Compound & Case & Theory & Remark & Result \\
\hline
interstitial H in amorphous InGaZnO4 & 168-atom sample no. 8 & HSE06 + transition-state theory with r²SCAN prefactors & a learned potential made the glass; the activation energy is too high, to judge by measurements; corrected for the glass's own relaxation & log D (base 10, D in cm²/s) for the +1 charge state at 100 °C -19.3; log D (base 10, D in cm²/s) for the +1 charge state at 200 °C -15.7; log D (base 10, D in cm²/s) for the +1 charge state at 300 °C -13.3; log D (base 10, D in cm²/s) for the +1 charge state at 400 °C -11.6 \\
oxygen vacancy in amorphous indium–gallium–zinc oxide (In:Ga:Zn atomic ratio 3:1:2) & S6 (168-atom structural model) & r²SCAN + transition-state theory & a learned potential made the glass; not checked against measurements; corrected for the glass's own relaxation; a lower path may be missing & trap-limited defect diffusivity at 200 °C as log10(D in cm²/s), EF at the CBM, trapping in charge state 0 -15.0 \\
O vacancy in amorphous Ga–Zn–O with a cation ratio Ga:Zn of 1:1 & S2 (162-atom structural model) & HSE06 + transition-state theory with r²SCAN prefactors & a learned potential made the glass; not checked against measurements; corrected for the glass's own relaxation & log D (base 10, D in cm²/s) for the +2 charge state at 100 °C -25.7; log D (base 10, D in cm²/s) for the +2 charge state at 200 °C -20.7; log D (base 10, D in cm²/s) for the +2 charge state at 300 °C -17.5; log D (base 10, D in cm²/s) for the +2 charge state at 400 °C -15.2 \\
H_i defect in amorphous In-Ga oxide, cation ratio In:Ga = 1:2 & mean value over samples & HSE06 (relaxed in HSE06) + transition-state theory with r²SCAN prefactors & a learned potential made the glass; the activation energy is too high, to judge by measurements & log D (base 10, D in cm²/s) for the +1 charge state at 100 °C -19.5; log D (base 10, D in cm²/s) for the +1 charge state at 200 °C -15.6; log D (base 10, D in cm²/s) for the +1 charge state at 300 °C -13.1; log D (base 10, D in cm²/s) for the +1 charge state at 400 °C -11.4 \\
an O vacancy in amorphous In-Ga-Zn oxide (In:Ga:Zn = 2:3:1) & mean over samples & r²SCAN + transition-state theory & a learned potential made the glass; not checked against measurements & log D (base 10, D in cm²/s) for the +2 charge state at 100 °C -22.1; log D (base 10, D in cm²/s) for the +2 charge state at 200 °C -17.7; log D (base 10, D in cm²/s) for the +2 charge state at 300 °C -14.9; log D (base 10, D in cm²/s) for the +2 charge state at 400 °C -12.9 \\
hydrogen interstitial in a-Ga2O3 & S2 (180-atom structural model) & r²SCAN + transition-state theory & a learned potential made the glass; the activation energy is too high, to judge by measurements & trap-limited defect diffusivity at 100 °C as log10(D in cm²/s), EF at the CBM, trapping in charge state -1 -17.5; trap-limited defect diffusivity at 200 °C as log10(D in cm²/s), EF at the CBM, trapping in charge state -1 -14.1; trap-limited defect diffusivity at 300 °C as log10(D in cm²/s), EF at the CBM, trapping in charge state -1 -11.9; trap-limited defect diffusivity at 400 °C as log10(D in cm²/s), EF at the CBM, trapping in charge state -1 -10.4 \\
O vacancy in amorphous Ga–Zn–O with a cation ratio Ga:Zn of 5:1 & S4 (174-atom structural model) & HSE06 + transition-state theory with r²SCAN prefactors & a learned potential made the glass; not checked against measurements & log D (base 10, D in cm²/s) for the +2 charge state at 100 °C -20.8; log D (base 10, D in cm²/s) for the +2 charge state at 200 °C -16.7; log D (base 10, D in cm²/s) for the +2 charge state at 300 °C -14.1; log D (base 10, D in cm²/s) for the +2 charge state at 400 °C -12.3 \\
H_i defect in amorphous Ga-Zn oxide, cation ratio Ga:Zn = 1:5 & mean value over samples & r²SCAN + transition-state theory & a learned potential made the glass; the activation energy is too high, to judge by measurements & log D (base 10, D in cm²/s) for the +1 charge state at 100 °C -17.0; log D (base 10, D in cm²/s) for the +1 charge state at 200 °C -13.6; log D (base 10, D in cm²/s) for the +1 charge state at 300 °C -11.5; log D (base 10, D in cm²/s) for the +1 charge state at 400 °C -10.0 \\